Computed values

formula, space group, system, functional, result
rocksalt GeTe(111), -, -, r²SCAN+rVV10, γ_surf 0.40 J/m2
ilmenite-type ZnTiO3, R-3, -, r2SCAN, effective mass of electrons 3.66 m_0
Al3 Mg4(0001), P6/mmm, -, RPBE, DFT-RPBE adsorption energy E_ads of H 0.04 eV
Ca1 Cl4 Rb2, I4/mmm, -, HSE06, computed min. direct gap 6.40 eV
BaAg3Zn2, P6/mmm, (20-21) surface, r²SCAN+rVV10, electron work function 3.20 eV
Ag4 In1 Li4(001), I4/mmm, -, r2SCAN, γ_surf 0.76 J/m2
LiMn3O6, I41/amd, -, r2SCAN, bulk elastic modulus 125 GPa
Ga3 Mg1 Ti5(11-22), P63/mcm, -, r2SCAN, electron work function 4.04 eV
yellow-phase CsSnI3, Pnma, -, HSE06+D3, computed min. direct gap 2.71 eV; computed Eg (with SOC) 2.47 eV; density 5.04 g/cm³; energy above the lowest-energy combination of other phases -19 meV atom⁻¹
Mg15 O48 Os1 Si16(100), Cm, -, r2SCAN, γ_surf 1.04 J/m2
In3 Pd12 Ta1, I4/mmm, -, r2SCAN, bulk elastic modulus 172 GPa
Ac4 I1 Ir2, R-3m, -, r²SCAN+D4, sliding energy barrier 5.07 meV/Å²; barrier height for layer gliding (at the higher-barrier gap where there are two) 5.07 meV/Å²
Al1 Au1 Ni2, P4/mmm, -, r2SCAN, magnetic moment 0.00 μ_B/atom
monazite-type CaSO4(011), P21/c, -, r2SCAN, γ_surf 0.37 J/m2
In1 Li1 O8 W2, C2/c, -, r2SCAN, crystal elongation from the Wulff construction 1.391; flatness of the equilibrium crystal habit 1.23; percentage area of the main crystallographic form in the equilibrium habit 32 %; area-weighted mean surface energy from the Wulff construction 0.71 J/m2; formation energy of a 5-nanometer particle -2.219 eV/atom; ECS sphericity 0.90
O21 Si6 Sr7 Zr1, R-3, -, r2SCAN, density 3.95 g/cm³; energy above the lowest-energy combination of other phases 24 meV atom⁻¹; cohesive energy (E_coh) 6.32 eV/atom